crystal	case	theory	remark	energetically favoured charge state with EF at the top of the GaN valence band [e]	thermodynamically stable charge state at EF = E_CBM in GaN [e]
near-interface H_i at the GaN(0001)/Al2SiO5 interface	z = 5.0 Å into the a-Al2SiO5 from interface 1, GaN Ga face (0001) against amorphous Al2SiO5, coordination 1 O (q = +1) and 1 Si (q = -1)	HISS	one site in one model; shallow levels aren't counted	1	-1
oxygen vacancy with an added hydrogen atom near the interface of SiO2 deposited on the polar faces of GaN	interface 1, GaN (0001) (Ga face)/amorphous SiO2, d = 1.2 Å into the SiO2	HSE06	one site in one model; shallow levels aren't counted; the passivant doesn't stay bonded at the defect; includes a wider rearrangement of the stack	3	-1
an Al vacancy near the interface of pseudomorphic Al0.5Ga0.5N on GaN(0001)	1.0 Å into the Al0.5Ga0.5N from interface 2, the N face, (000-1), of GaN against Al0.5Ga0.5N, at a site bonded to 4 N	r²SCAN	one site in one model; shallow levels aren't counted; the defect moves or rebonds away from this site	3	-3
V_N + H near the HfO2/GaN(0001) interface	in the GaN, 1.5 Å away from interface 1 with HfO2, gallium face (0001)	HSE06	one site in one model; shallow levels aren't counted; the passivant doesn't stay bonded at the defect; includes a wider rearrangement of the stack; its depth differs with its charge	4	0.00
V_N + F near the Al2O3/GaN(0001) interface	in the GaN, 4.1 Å away from interface 1 with Al2O3, gallium face (0001)	HSE06	one site in one model; shallow levels aren't counted	2	0.00
C_N near the Si3N4/GaN heterointerface on the polar faces	in the GaN, 3.9 Å away from interface 1 with Si3N4, gallium face (0001)	HISS	one site in one model; shallow levels aren't counted	0.00	-1